Computed values

Within PBEsol on HSE06 geometries, a F_{O}-Si_{Zr} pair in monoclinic zirconium dioxide in No. 14 (charge 0, spin 1/2, on the O site with 4 Zr at a mean 2.21 Å, about C1 symmetry, nucleus: O with 1 Si at 1.67 Å and 2 Zr at 2.13 to 2.20 Å, 1.67 Å from the atom with the most spin) (remark: this charge is never the stable one) is found to have a ¹⁷O A_iso of -51.7 MHz, a ¹⁷O anisotropic HFCC A_aniso (A∥ = A_iso + 2A_aniso) of -9.53 MHz, a ¹⁷O quadrupolar coupling constant CQ of -2.65 MHz and a N↑ − N↓ in the atom's Voronoi cell of 0.061 electrons.